Calculated properties

When Zr on Y's site next to interstitial O in cubic Y2O3 (space group Ia-3) (charge -1, on the Y site with 6 O at 2.25 to 2.33 Å, atom: Y with 7 O at 2.25 to 2.45 Å, 2.3 Å from the defect) is calculated with r²SCAN, the QTAIM atomic charge of Y in the ground state is 2.22 e and the change in Y Bader charge relative to the perfect crystal is 0.02 e.